Calculated properties

BiIn$_{2}$Se (P$\bar{3}$m1), (10$\bar{1}$0)-oriented surface by r2SCAN+rVV10 → work function 4.40 eV
AlB2-type ScB2 (P6/mmm), (11-22) surface by DFT (r2SCAN) → work function 3.67 eV [observed: ScB2 (P6/mmm): work function = 2.9 eV (Richardson constant 4.6 A/cm2K2)]
Hf2CuAs (P21/m), (111) surface by DFT (r2SCAN) → work function 4.03 eV
Ge$_{2}$MnRh$_{4}$ (R$\bar{3}$m), (01$\bar{1}$8)-oriented surface by DFT (r2SCAN) → work function 4.59 eV
Ga$_{3}$Mn$_{2}$ (P4/m), (121)-oriented surface by DFT (r2SCAN) → work function 4.40 eV
Hf5FeSb2 (I4/mcm), (100) surface by DFT (r2SCAN) → work function 4.13 eV
Ir$_{2}$Zr (Fd$\bar{3}$m), (211)-oriented surface by DFT (r2SCAN) → work function 4.26 eV
SmRh (Pm-3m), (211) surface by DFT (r2SCAN) → work function 3.00 eV
GeHfSe (P4/nmm), (001)-oriented surface by r2SCAN+rVV10 → work function 4.72 eV
sigma-Al$_{4}$Ta$_{11}$, (301)-oriented surface by DFT (r2SCAN) → work function 4.24 eV
NbNiSi (Pnma), (210)-oriented surface, spin-restricted by r2SCAN+rVV10 → work function 4.67 eV
Ru$_{3}$W (P6$_{3}$/mmc), (0001)-oriented surface by DFT (r2SCAN) → work function 4.67 eV
EuZn$_{5}$ (P6/mmm), (11$\bar{2}$0)-oriented surface by r2SCAN+rVV10 → work function 3.74 eV
GeHf$_{3}$N (Cmcm), (130)-oriented surface by DFT (r2SCAN) → work function 3.90 eV
C$_{4}$Ca$_{3}$Co (C2/m), (111)-oriented surface, spin-restricted by DFT (r2SCAN) → work function 2.74 eV
Ge$_{2}$MgTe$_{4}$ (R$\bar{3}$m), (0001)-oriented surface by r2SCAN+rVV10 → work function 5.16 eV
LaPd2Sb2 (P4/nmm), (112) surface by r2SCAN+rVV10 → work function 4.18 eV
HfN$_{2}$Ti (R$\bar{3}$m), (10$\bar{1}$4)-oriented surface by DFT (r2SCAN) → work function 2.35 eV
Nb$_{2}$Si (I4/mcm), (001)-oriented surface by DFT (r2SCAN) → work function 4.45 eV
fluorite-type PtSn$_{2}$, (111)-oriented surface by DFT (LDA) → work function 4.37 eV
AgAl$_{2}$La (Cmcm), (111)-oriented surface by DFT (r2SCAN) → work function 3.76 eV
Ga$_{5}$Ti$_{2}$Zr (I4/mmm), (101)-oriented surface by r2SCAN+rVV10 → work function 4.36 eV
NbTa$_{2}$ (P$\bar{3}$m1), (01$\bar{1}$1)-oriented surface by DFT (r2SCAN) → work function 4.75 eV
InPd$_{3}$Sc$_{4}$ (Im$\bar{3}$m), (211)-oriented surface by DFT (r2SCAN) → work function 3.54 eV
RuTe$_{2}$Th$_{3}$ (C2/m), (10$\bar{1}$)-oriented surface by DFT (r2SCAN) → work function 3.31 eV
ScTi4N6 (Cmcm), (130) surface by DFT (r2SCAN) → work function 3.19 eV
In$_{4}$LaPd (Cmcm), (112)-oriented surface by RPBE → work function 3.77 eV
Co$_{4}$TaZr (F$\bar{4}$3m), (210)-oriented surface by DFT (r2SCAN) → work function 3.98 eV
CdGeK (P2$_{1}$/c), (011)-oriented surface by DFT (r2SCAN) → work function 1.89 eV
MoAl2 (Cmcm), (131) surface by DFT (r2SCAN) → work function 4.54 eV
Cu$_{2}$Pd$_{3}$Sr (P6/mmm), (20$\bar{2}$1)-oriented surface by r2SCAN+rVV10 → work function 3.87 eV
PdSiZr$_{4}$ (P4/mcc), (221)-oriented surface by DFT (r2SCAN) → work function 3.74 eV